Simulation summary

HSE06 on r²SCAN geometries run on InGaZnO4 (amorphous, low density, 5.53 g/cm³), O atom (bonded to 4 In at 2.05 to 2.25 Å), melt-quench model no. 5, without defects (remark: such values missed their lab check; a learned potential made the glass) finished: C_Q(¹⁷O) = -1.68 MHz